Simulation summary

- 3C-SiC (space group F-43m), P_{i} defect, charge +5, no free-carrier scattering: r2SCAN + T-matrix and Boltzmann transport (remark: this method missed its lab check on dopants that give free carriers; the defect's scattering is probably a little low; may not be converged in the phonon mesh) defect concentration giving Δκ_L/κ_L,0 = −10% at 300 K 5.4e+18 per cm³, defect concentration giving Δκ_L/κ_L,0 = −50% at 300 K 1.1e+20 per cm³
- beta-Si3N4 (space group P63/m), O on N's site, 2c (on the threefold axis) N site, charge +1, no free-carrier scattering, averaged over directions: r2SCAN + T-matrix and Boltzmann transport (remark: this method missed its lab check on dopants that give free carriers; the defect's scattering is probably a little low; this method makes the pure crystal's conductivity far too high; a defect's relative effect may be much too large) defect concentration giving Δκ_L/κ_L,0 = −10% at 300 K 1.2e+20 per cm³